{"formula": "CaTiO3 (perovskite, 8 f.u. cell, 2 Sr in place of Ca, 2 Hf in place of Ti)", "case": "one SQS, stress-free, space group Cc", "xc": "HSE06 on r²SCAN+rVV10 geometries", "remark": "not checked against measurements", "calculated Eg [eV]": 4.3}
{"formula": "polar Pca2₁ ZrO2 with cation-site fractions of 6.25% Y and 6.25% V", "case": "fully relaxed, single Zr28Y2V2O64 SQS", "xc": "HSE06", "remark": "not checked against measurements; the polar phase is strongly distorted", "calculated Eg (counting any defect levels) [eV]": 3.7}